Simulation summary

| formula | system | theory | remark | result |
|---|---|---|---|---|
| antipolar orthorhombic (Pbca) ZrO2 with Mo on 12.5% of the cation sites and compensating vacancies on 6.25% of the cation sites | stress-free, one quasi-random Zr26Mo4O64 cell | r2SCAN+rVV10 | - | effective coordination number of Mo 5.3; average bond length of Mo 1.921 Å; effective coordination number of Zr 6.7; average bond length of Zr 2.139 Å; effective coordination number of O 3.1; average bond length of O 2.096 Å |
| rutile-type TiO2 with 2 Ga and 1 Mo substituted on the Ti sublattice per 8-formula-unit cell | stress-free Imm2 phase, lowest-energy configuration sampled | r2SCAN+rVV10 | not checked against measurements | effective coordination number of Mo 5.3; largest deviation of Mo from its ideal lattice site 0.23 Å; average Ga bond length 1.983 Å; shortest bond distance involving gallium 1.955 Å; effective coordination number of Ga 6; largest deviation of Ga from its ideal lattice site 0.05 Å |